First-principles data

| compound | space group | functional | remark | result | experiment |
|---|---|---|---|---|---|
| P-3m1 Ta2C(0001) on P6/mmm NbAu2(10-10) | - | r²SCAN+rVV10 | - | ideal work of separation 5.17 J/m^2; shortest film–substrate distance 2.76 angstrom; ΔΦ (Ta$_2$C relative to NbAu$_2$) 0.939 eV | - |
| NdRhO$_3$(100)/Si(110) interface | - | r²SCAN+rVV10 with HSE06 band edges | 4f levels left out | valence-band edge of NdRhO$_3$ above that of Si -1.16 eV; conduction-band edge of NdRhO$_3$ above that of Si -0.0112 eV | - |
| Ba$_2$SnO$_4$(001) on a Ge$_2$As$_2$Te$_5$(0001) substrate | - | r²SCAN+rVV10 | - | ideal work of separation 0.342 J/m^2; shortest film–substrate distance 3.17 angstrom; interface dipole -0.709 eV | - |
| ilmenite-type CaSnO$_3$(10$\bar{1}$4) on a SnO$_2$(100) substrate, lattice match 2 | - | r²SCAN+rVV10 | - | ideal work of separation 1.74 J/m^2; shortest film–substrate distance 2.05 angstrom; interface dipole -1.03 eV | - |
| NiAl(110) coating on Sr-terminated orthorhombic perovskite-type SrHfO$_3$(101) | - | r²SCAN+rVV10 | - | interface spacing 2.40 angstrom | - |
| ScAl$_3$(100) on a Cu$_2$GeTe$_3$(010) substrate | - | r²SCAN+rVV10 | - | ideal work of separation 1.36 J/m^2; shortest film–substrate distance 2.44 angstrom; ΔΦ (ScAl$_3$ relative to Cu$_2$GeTe$_3$) -0.172 eV | - |
| P21/m Bi2In4S9(101) on Fd-3m Si(111), fit 3 | - | r²SCAN+rVV10 | - | shortest film–substrate distance 2.17 angstrom | - |
| Pnma SrNbO3(100) on F-43m AlAs(110) | - | r²SCAN+rVV10 | this method failed a lab check: work of separation | ideal work of separation 1.76 J/m^2 | - |
| V$_2$O$_5$(001) on a SiC(111)B [F$\bar{4}$3m] substrate | - | r²SCAN+rVV10 | - | shortest film–substrate distance 1.39 angstrom | - |
| MgMo on top of a-HfO$_2$ | - | r²SCAN with HSE06 band edges | a learned potential made the glass; doubtful | p-type barrier height 4.54 eV | - |
| CaCrO$_4$(101)/Ca$_5$P$_3$O$_{12}$F(10$\bar{1}$1) interface | - | r²SCAN+rVV10 with HSE06 band edges | - | valence-band edge of CaCrO$_4$ above that of Ca$_5$P$_3$O$_{12}$F -0.411 eV; conduction-band edge of CaCrO$_4$ above that of Ca$_5$P$_3$O$_{12}$F -4.40 eV | - |
| R-3c Al2O3(0001) on F-43m GaAs(111)A, fit 2 | - | r²SCAN+rVV10 with HSE06 band edges | - | valence-band edge of Al$_2$O$_3$ above that of GaAs -4.23 eV; conduction-band edge of Al$_2$O$_3$ above that of GaAs 2.66 eV | the interface of GaAs with Al2O3: valence band offset = 3.67 eV (GaAs's edge is the higher, film, HR-XPS core-level), conduction band offset = 2.09 eV (Al2O3's edge is the higher, (100) face, ALD film on S-passivated n-GaAs, XPS and energy loss) |
| P-3m1 Pr2O2S(0001) on Cmcm Ta3N5(001) | - | r²SCAN+rVV10 with HSE06 band edges | 4f levels left out | valence-band edge of Pr$_2$O$_2$S above that of Ta$_3$N$_5$ -0.554 eV; conduction-band edge of Pr$_2$O$_2$S above that of Ta$_3$N$_5$ 1.09 eV | - |
| P-3m1 BaMg2P2(10-11) on Pnma BeAl2O4(100) | - | r²SCAN+rVV10 with HSE06 band edges | - | valence-band edge of BaMg$_2$P$_2$ above that of BeAl$_2$O$_4$ 3.18 eV; conduction-band edge of BaMg$_2$P$_2$ above that of BeAl$_2$O$_4$ -3.46 eV | - |
| LaMgGa | P-62m | DFT-r2SCAN | - | bulk elastic modulus 53 GPa | - |
| TiN(100) on an AcOCl(001) substrate | - | r²SCAN+rVV10 | this method failed a lab check: work of separation | ideal work of separation 0.499 J/m^2 | - |